H-terminated diamond(100)-(2×1), one H per dimer atom, after adsorption of 2.0 HCl per nm², removal of one surface atom as CH2(g), surface unit cell of 1.01 nm²
functional: r2SCAN+rVV10
remark: not checked against measurements; a rebuilt layer, which a real surface needn't reach; an upper bound
ΔE_rem (minimum over sites found, any ligands supplied by the surface): 5.90 eV

diffusion of the pair of substitutional Sn and a vacancy on Al sites along the Σ5 (310)[001] symmetric tilt grain boundary in CsCl-type IrAl
functional: r2SCAN
remark: not checked against measurements
E_segr vs the same defect in bulk IrAl (<0 = bound): -1.65 eV

amorphous Ga-Zn-O with Ga:Zn = 5:1, Ga atom (bonded to 5 O; 3.58 Å from the defect) at an O vacancy (charge 0; the missing O was bonded to 3 Ga; nearest metals Ga at 1.5 Å, Ga at 1.6 Å, Ga at 2.1 Å, Ga at 3.6 Å and Ga at 3.7 Å)
functional: r2SCAN
remark: not checked against measurements; a learned potential made the glass; with the core hole its sign may differ
Ga 1s binding energy shift in the initial-state approximation, relative to the Ga mean in the pristine film: 0.08 eV
Ga 1s BE shift (initial state only, same atom, defective minus pristine): 0.05 eV

beta-silicon nitride, aluminum-for-silicon substitution paired with a titanium-for-silicon substitution (AlSi–TiSi), charge 0, spin 1/2, about C1 symmetry, nucleus: N with 3 Si at 1.74 to 1.76 Å, 2.86 Å from the atom with the most spin
functional: r2SCAN on HSE06 geometries
¹⁴N nuclear quadrupole coupling constant: -1.39 MHz
site spin magnetisation (Voronoi-cell integration): 0.100 electrons

amorphous In-Ga-O with In:Ga = 1:2, Ga atom (with a share of the trapped electrons; neighbours O at 1.87, 1.97 and 1.99 Å; nearest metal Ga at 2.67 Å; 1.71 Å from the defect) at an O vacancy (charge 0; the missing O was bonded to 3 Ga; nearest metals Ga at 1.6 Å, Ga at 1.7 Å, Ga at 2.3 Å, Ga at 2.9 Å and Ga at 3.1 Å)
functional: HSE06 ΔSCF on r2SCAN geometries
remark: not checked against measurements; a learned potential made the glass
Ga 2p chemical shift in binding energy, referenced to the average of all Ga sites in the defect-free film: -0.29 eV

amorphous Ga-Zn-O with Ga:Zn = 1:5, O atom (bonded to 1 Ga and 3 Zn; 2.85 Å from the defect) at an O vacancy holding one H (charge +1; as H on metal; the missing O was bonded to 1 Ga and 3 Zn; nearest metals Ga at 1.7 Å, Zn at 2.0 Å, Zn at 2.3 Å, Zn at 2.4 Å and Zn at 3.4 Å)
functional: HSE06 on r2SCAN geometries
remark: such values missed their lab check; a learned potential made the glass
¹⁷O quadrupole coupling constant (C_Q): 3.34 MHz

aqueous-phase Ge-H oxidation of GeH3-H by H2O2 with NH3, +3 explicit H2O, [preassociated etchant] = 1 M, one-step oxidation
functional: r2SCAN-D4/SMD//B3LYP-D4
remark: this method missed its lab check
Gibbs free energy of the reactant complex relative to the separated reactants at 25 °C: 24.3 kJ mol⁻¹
ΔGTS relative to separated reactants, Ge-O formation, H-O formation, Ge-H scission, O-O scission and H transfer, 25 °C: 97.8 kJ mol⁻¹
ΔG(separated reactants → product complex) at 25 °C: -331.7 kJ mol⁻¹

vapor-phase conversion of CuI into Cu(NH2)2I via N2H4 oxidative addition
functional: ωB97X-D3(BJ)
remark: spin-contaminated
relative entropy of the transition state with respect to the separated reactants at 298 K and 1 bar, singlet pathway: -149.5 J/(mol K)
zero-point energy correction to the transition-state enthalpy relative to separated reactants, singlet pathway: -6.5 kJ mol⁻¹